Q: What does PBEsol ΔSCF on r2SCAN+rVV10 geometries give for an N atom (in C6H18N3Sn; bonded to 2 C and Sn) of reacted Sn(NMe2)4 (split into C6H18N3Sn (on Co and Si) and C2H6N (on Si)) on (111)-oriented CoSi2 with a bare surface ending in the atomic planes Si, Co, Si (adsorbed at a surface density of 0.91 × 10¹⁴ per cm²) (remark: not checked against measurements; other products may be lower; the hole is probably overscreened in this small cell)?
A: The N 1s binding energy shift with respect to N bound to 2 C and one Sn in gas-phase TDMASn after adding the work function of the adsorbate-free surface is 0.03 eV.

Q: What does RPBE on rescaled r2SCAN geometries give for chlorine trapped by the aluminum vacancy in cobalt monoaluminide (Pm-3m, No. 221) (remark: not checked against measurements; run without spin, though r2SCAN would give the crystal moments; the small cell strains the interstitial, raising its energy)?
A: The log10 of the vacancy-to-host-atom ratio at which half of the chlorine is trapped at 100 °C is -65.6, the log10 of the vacancy-to-host-atom ratio at which half of the chlorine is trapped at 400 °C is -36.7 and the log10 of the vacancy-to-host-atom ratio at which half of the chlorine is trapped at 800 °C is -23.3.

Q: What does DD-RSH-CAM give for tungsten at an interstitial site in 3C-carborundum (remark: a lower state may be missing; this method missed its lab check on levels)?
A: The zero-phonon line energy E_ZPL for capture of an electron by the defect with charge +2 is 1.25 eV, the Franck–Condon shift for electron capture at charge +2 is 0.37 eV, the average phonon energy ⟨ħω⟩ for electron trapping at a defect of charge +2 is 66 meV, the lower bound on the Huang–Rhys factor S for electron capture in charge state +2 is 5.7, the classical NMP barrier (e⁻ capture, initial charge state +2) is 0.53 eV and the emission maximum assuming radiative electron capture by a center of charge +2 is 0.88 eV.

Q: What does ωB97M-V//ωB97X-D3(BJ) give for the gas-phase dissociation GaMe(OiPr)⁺ → GaMe + OiPr⁺ (rearranged) (remark: not checked against measurements)?
A: The energy change on dissociation at 0 K is 1.51 eV.

Task: estimate the binary-encounter-Bethe (BEB) theory on Hartree-Fock orbitals with an ωB97M-V threshold result for gaseous SiCl2(NHtBu) (name: (tert-butylamido)dichlorosilicon) (remark: not checked against measurements).
Answer: maximum total EI cross section 21.1 Å² and electron ionization (EI) cross-section peak energy 74 eV

Task: estimate the optB86b-vdW result for a 5-layer stack of BN in Ab Bc Ab Bc Ca stacking (sites labeled bottom to top, uppercase for anions and lowercase for cations) (remark: not checked against measurements).
Answer: VBM relative to the vacuum level above -5.722 eV and energy of the conduction band bottom with the top-side vacuum level set to zero -1.529 eV

Task: estimate the HSE06-D3(BJ)//r2SCAN+rVV10 result for the reaction O-H* + Ru(PhEt)(Et-chd) → O-Ru(Et-chd)(PhEt·H)* (Ru(PhEt)(Et-chd) = (1-ethyl-1,4-cyclohexadiene)(ethylbenzene)ruthenium) on β-Si3N4(0001) surface with OH and NH densities of 6.0 and 6.0 nm⁻², respectively (slab cell with a surface area of 1.50 nm²) (remark: r2SCAN+rVV10 missed its lab check on barriers; a lower path may exist; the slab has a lower form).
Answer: activation energy from the adsorbed state 1.49 eV and ETS − E(separated reactants) 0.54 eV

Task: estimate the rev-vdW-DF2 result for a 5-layer stack of WS2 in AbA CaC BcB CbC BcB stacking (sites lettered from the bottom, anions in capitals) (remark: not checked against measurements).
Answer: in-plane lattice parameter a constrained to the monolayer value 3.170 Å, areal binding energy per interlayer interface 22.71 meV/Å^2, electrostatic potential jump from the vacuum below to the vacuum above 122.3 mV and out-of-plane dipole moment per unit area P_2D (positive upward) 1.083 pC/m

Q: What does HSE06 give for O vacancy with added N near the amorphous SiO2/amorphous InGaZnO4 interface (model 2) (depth in a-InGaZnO4 = 6.6 Å, relative to interface 1) (remark: one site in one model)?
A: The net magnetic moment (spin only) in charge state +1 is 0.00 Bohr magnetons, the d(N–O), shortest bond of the N atom, q = +1 is 1.459 Å and the intrinsic atomic orbital charge, N atom, q = +1 is -0.52 e.

Task: estimate the RPBE//r2SCAN+rVV10 result for the reaction Hf* + HCOOH(g) → Hf(HCOO)* + H* (on O) at a top Hf atom (originally bonded to 6 O) on clean (-111) facet of m-HfO2 (A = 1.31 nm² per surface cell) (remark: not checked against measurements).
Answer: ΔE_uptake of the ligand -1.60 eV

Q: What does HSE06 on r2SCAN geometries give for an O atom (bonded to 1 Ga and 2 Zn; 3.81 Å from the defect) at interstitial H (charge -1; as a hydroxyl; nearest metals Zn at 2.5 Å, In at 2.6 Å, Zn at 2.6 Å, In at 3.0 Å and Zn at 3.0 Å) in low-density a-InGaZnO4 model with ρ = 4.75 g·cm⁻³ (remark: such values missed their lab check; a learned potential made the glass; it may ionize in a larger cell; metals trap two of the electrons, and in HSE06 such forms are almost never as stable as charge +1)?
A: The C_Q(¹⁷O) is 5.42 MHz.

Task: estimate the scalar-relativistic r2SCAN result for an isolated pair of neutral H and Ru atoms (lowest electronic state found, positive if the Ru end is positive).
Answer: dipole moment at R = 1.2 Å 1.39 D and dipole moment at R = 1.3 Å 1.57 D

Task: estimate the r2SCAN+rVV10 result for the reaction C5H7O2* + H2 → Hacac + H* at a full inhibitor layer of acetylacetone (enol) (bound by Hacac + OH* → C5H7O2* + H2O; 2.0 per nm²) on OH-terminated amorphous TiO2 (4.1 OH nm⁻²) (slab cell with a surface area of 1.46 nm²) (remark: this method missed its lab check on layers' densities and losses; one patch of a glass that a learned potential made).
Answer: activation energy from the adsorbed state 1.64 eV, ETS − E(separated reactants) 1.50 eV, energy change of reaction from isolated reactants to adsorbed products 1.48 eV, net reaction energy with reactants and products at infinite separation 2.29 eV and energy required to desorb the gaseous product 0.81 eV

Task: estimate the r2SCAN result for an O vacancy near the interface of amorphous ZrO2 on amorphous SiO2 (1.2 Å into the amorphous ZrO2 from interface 1, total charge +1, reaction: H in the O vacancy → the vacancy + H on a nearby anion) (remark: one path at one site in one model; an end point may not be fully relaxed; may include a change elsewhere in the stack; more than one step, with one saddle converged; the path dips below its start; the products have a lower arrangement; only H's modes are counted; not checked against measurements).
Answer: change in forward barrier height due to zero-point energy, for hydrogen -0.051 eV, change in forward barrier height due to zero-point energy, deuterated -0.036 eV, ZPE(transition state) − ZPE(final state) for hydrogen -0.164 eV, ΔE_ZPE,rev (D) -0.116 eV, reaction-energy shift from zero-point motion for ¹H 0.113 eV and reaction ZPE change, products minus reactants, with D 0.080 eV

Q: What does RPBE//r2SCAN+rVV10 give for an inhibitor layer of butanal (bound by butanal → C4H7O* + ½ H2) on clean ruthenium (0001) surface (slab cell with a surface area of 1.57 nm²) (remark: r2SCAN+rVV10 missed its lab check on layers' densities and losses)?
A: The reaction energy per newly adsorbed molecule as the surface density rises from 3.8 to 4.4 molecules/nm² is 0.91 eV.

Task: estimate the HSE06-D3(BJ)//r2SCAN+rVV10 result for the reaction Hf(OiPr)4 → Hf(OiPr)3* + OiPr* (with further changes of bonds; Hf(OiPr)4 = tetraisopropoxohafnium) on OH-covered Cu2O(100) (5.6 bridging OH per nm²), a model for native Cu oxide (slab cell with a surface area of 1.43 nm²) (remark: r2SCAN+rVV10 missed its lab check on barriers; a lower path may exist; crowded by its periodic images; includes a rearrangement of the surface).
Answer: activation energy from the adsorbed state 0.77 eV

Q: What does PBE0-D3(BJ)//ωB97X-D3(BJ) give for the gas-phase reaction e + CrI → Cr⁺ + I + 2e (remark: not checked against measurements; includes a large, rough spin-orbit shift)?
A: The 0 K thermochemical threshold energy is 9.67 eV.

Q: What does HSE06 on r2SCAN+rVV10 geometries give for antipolar o-Hf0.5Zr0.5O2 (Pbca) with 6.25% Ga cation substitution compensated by 1.56% vacancies on the O sublattice (εxx = εyy = -2% referred to the polar phase's (111) plane, this phase's own lowest-energy orientation, one SQS realization, Hf15Zr15Ga2O63) (remark: not checked against measurements)?
A: The calculated band gap Eg (counting any defect levels) is 5.05 eV.

Q: What does a mean-field microkinetic model on optB88-vdW//rev-vdW-DF2 (worse than guessing on published processes) give for thermal ALD of WSi2 on Si-terminated tetragonal WSi2(112) from W(CO)6, then SiH2I2 (doses: 10 Pa for 2 s then 100 Pa for 10 s, with 5 s purges) (remark: this model missed its lab check; growth from the precursor alone may be false; the model has no sink for the precursor's carbon, so any that stays limits growth; saturation is unsure, as dense layers rebuild the surface; unlimited, CVD-like growth from an endless supply of gas, off the film's composition, with solid WC favoured)?
A: The net Si gain per ALD cycle at a substrate temperature of 300 °C is 0.14 atoms/nm² and the net W gain per ALD cycle at a substrate temperature of 300 °C is 3.6 atoms/nm².

Q: What does HSE06 on r2SCAN geometries give for an O atom (neighbours Ga at 1.80 Å (which has 3 O), Zn at 1.97 Å (4 O), In at 2.05 Å (5 O); 2.92 Å from the defect) at an O vacancy (charge +1; the missing O was bonded to 1 In, 1 Ga and 2 Zn; nearest metals Ga at 1.7 Å, Zn at 2.1 Å, Zn at 2.2 Å, In at 2.4 Å and Zn at 3.5 Å) in amorphous In-Ga-Zn oxide (In:Ga:Zn = 4:2:3) (remark: not checked against measurements; a learned potential made the glass; this form is never the stable one in HSE06)?
A: The isotropic ¹⁷O hyperfine constant a_iso is -44.5 MHz, the principal value of A(¹⁷O) with the smallest magnitude is -34.9 MHz, the intermediate-magnitude principal value of the ¹⁷O hyperfine tensor is -35.1 MHz and the principal ¹⁷O hyperfine coupling constant of largest magnitude is -63.4 MHz.

Q: What does r2SCAN ΔSCF on r2SCAN+rVV10 geometries give for a Ga atom (in C4H10Ga; bonded to 2 C, and to 2 O of the surface) of reacted GaEt3 (split into C4H10Ga (on Al and O) and C2H5 (on Al)) on bare α-Al2O3(0001) (coverage 0.73 per nm²) (remark: its lab check passed, but had no case like this; its calibration, in a metal, may not carry over; other products may be lower)?
A: The binding energy Eb of the gallium 2p3/2 level with respect to the vacuum level of the surface without adsorbates (calibrated to one measured line) is 1123.06 eV.

Q: What does RPBE//r2SCAN+rVV10 give for the etch reaction Co(s) + 4 CO(g) → Co(CO)4(g) of bulk Co crystal (P63/mmc) (remark: only r2SCAN+rVV10 has a lab check's verdict)?
A: The energy change of the overall reaction per etched atom is -2.11 eV.

Task: estimate the LAK on r2SCAN geometries result for an O atom (bonded to 1 In and 3 Zn at 1.88 to 2.15 Å) in amorphous mixed oxide of indium, gallium and zinc in the atomic proportions 1:2:1 (quenched structure 2, no defects) (remark: such values missed their lab check; a learned potential made the glass; the sign means little, as η is near 1).
Answer: C_Q(¹⁷O) -1.67 MHz

Task: estimate the RPBE result for Cu substituting for Mo at the (112)[1-10] symmetric tilt grain boundary in C11b MoSi2 (1.22 solute atoms per nm²) (remark: not checked against measurements).
Answer: E_seg at the most stable site vs. the same site type in bulk MoSi2 (negative if bound) -0.49 eV